{"compound": "CuMnTiS₄ (copper manganese titanium sulfide)", "space_group": "Imma, orthorhombic", "method": "r2SCAN", "bulk modulus [GPa]": 88}